Simulation summary

tetragonal TiIrCo2 in P4/mmm, No. 123, ε_biax = +1% in the (110) plane by rSCAN => density of states within about 0.2 eV of the Fermi level 0.990 states/eV per atom, mean Fermi velocity 3.124 10⁵ m/s
alpha-quartz silica in P3221, No. 154 by HSE06@PBE => computed band gap 7.8 eV; vs expt.: band gap 9.0 eV (quartz, approximate)